Calculated properties

compound & system & theory & remark & core-level Ir 4f7/2 binding energy (from the Fermi level, calibrated to one measured line) [eV] & core-level Ir 4f7/2 binding-energy shift (relative to the substrate's own line) [eV] \\
\hline
Ir(111), with a quarter layer of O in fcc hollows (2×2) & surface Ir atom (bonded to 9 Ir, and to Cl of the adsorbate; 1.2 Å below the adsorbate-free surface's top heavy atom; one of 2 alike) beside intact adsorbed MoO2Cl2, coverage 0.98 per nm² & PBEsol ΔSCF on r2SCAN+rVV10 geometries & its lab check passed, but had no case like this; a bond of the surface opens & 60.48 & -0.33 \\